Simulation summary

crystal & system & functional & remark & result \\
\hline
bare Si(100), with buckled dimers (p(2×2)) & one impact of a neutral 25 eV Kr atom, incident along the normal, aimed at a point 0.1 Å from the highest Si atom, on a line that passes 0.10 Å from Si at the top and 1.82 Å from Si 1.4 Å below the top, slab at 0 K, at the moment of the greatest force on the projectile & r2SCAN molecular dynamics & one trajectory, not a mean & force on the bombarding species 18.7 eV/Å; projectile–Si nearest-neighbor distance 1.80 angstrom; signed depth of the projectile from the uppermost host atom (positive downward) -1.32 angstrom; instantaneous projectile kinetic energy 13.31 eV \\
bare (100)-oriented TiN surface & one impact of a neutral 5 eV F atom, incident along the normal, aimed at a point 0.1 Å from the highest Ti atom, on a line that passes 0.10 Å from Ti 0.2 Å below the top and 0.10 Å from N 2.2 Å below the top, slab at 0 K, at the moment of the greatest force on the projectile & r2SCAN molecular dynamics & one trajectory, not a mean & force on the bombarding species 50.7 eV/Å; projectile–Ti nearest-neighbor distance 1.28 angstrom; signed depth of the projectile from the uppermost host atom (positive downward) -1.18 angstrom \\